Computed values

| crystal | symmetry | system | theory | surface energy per unit area [J m⁻²] |
|---|---|---|---|---|
| hexagonal LuNi5 | P6/mmm | (20-21) slab | DFT (r2SCAN) | 2.18 |